Calculations on Ca2VO3 (P-3m1) with GW (G0W0@r2SCAN) yield a calculated min. direct gap of 3.03 eV, a calculated E_g^SOC of 3.01 eV, a Z factor at the valence band edge of 0.68 and a Z_CBM of 0.77. Calculations on Gd2W2O9 (Pbcn) with HSE06 hybrid DFT yield a calculated min. direct gap of 3.87 eV and a calculated E_g^SOC of 3.68 eV. With r2SCAN meta-GGA, we obtain for Sc5MgCo4 (P4/mmm) a Fermi-level DOS projected onto Sc 3d orbitals (per eV per Sc atom) of 0.32 and a Fermi-level DOS projected onto Co 3d orbitals (per eV per Co atom) of 0.15. With r2SCAN meta-GGA, we obtain for Li4Sc3InS8 (R-3m) a DOS effective mass m_d* of the conduction band of 0.63 m_e, a 300 K effective density of conduction-band states N_C of 1.2e+19 cm⁻³, an energy offset of the second conduction band from the first of 0.39 eV, a hole mass of 0.94 m_e, a density-of-states mass m_d* for holes of 3.5 m_e and an effective density of states in the valence band at 300 K of 1.6e+20 cm⁻³. Calculations on Sr3La2PuN6 (C2/m) with r2SCAN meta-GGA yield a hole mass along an axis tilted 14° from [10−1] of 0.74 m_e, a hole mass along an axis tilted 14° from [101] of 1.5 m_e and a hole eff. mass (b direction) of 1.8 m_e. With r2SCAN+rVV10, we obtain for C18H32CuN2O8P2 (P-1) a calculated energy gap of 1.84 eV. With r2SCAN meta-GGA, we obtain for Y3Pt2Au (Cmmm) an E_f of -1.15 eV atom⁻¹. With r2SCAN meta-GGA, we obtain for FePdPt6 (P4/mmm) a logarithmic volume derivative of the magnetic moment of 1.03 and a bulk modulus −V(∂P/∂V) of 247 GPa.